DFT results

Crystal & System & Theory & Mean QTAIM charge q(Ga) of 2 atoms 1.7 Å from the centre of the defect [e] & Mean QTAIM charge q(O) of 2 atoms 2.4 Å from the centre of the defect [e] & q$_{Bader}$(Ga) for one atom 2.6 Å from the defect center [e] & Mean QTAIM charge q(O) of 2 atoms 2.7 Å from the centre of the defect [e] & q$_{Bader}$(Ga) for one atom 3.2 Å from the defect center [e] & q$_{Bader}$(Ga) for one atom 3.4 Å from the defect center [e] \\
\hline
β-Ga$_2$O$_3$ & (N$_{O}$–Cl$_{O}$) defect complex, net charge 0, at one O lattice position having 3 Ga atoms 1.84 to 1.94 Å away and another having 4 Ga atoms 1.87 to 2.07 Å away & DFT-r2SCAN & 1.90 & -1.31 & 1.93 & -1.30 & 1.83 & 1.86 \\